DFT results

Sb monomer on Pd(111); transition-state theory on PBEsol (remark: the same calculation in r2SCAN+rVV10 missed its lab check on barriers; only a scale, as the barrier is under 3 kT); rate constant k_hop(400 °C) per path, easiest direction 2e+11 s⁻¹
Hf₀.₅Zr₀.₅O₂:Sn (Pca2₁, Sn on 6.25% of cation sites), 0% biaxially strained (001) film, disorder represented by a single Hf₁₅Zr₁₅Sn₂O₆₄ SQS, concerted polarization flip along the tetragonal pathway; LDA (remark: not checked against measurements); energy barrier to polarisation reversal, ΔEb 57.8 meV per formula unit; energy of the switched state relative to the initial state, with the dopant sites unchanged 1.1 meV per formula unit; Ps along c (ΔP/2) 55.4 μC/cm2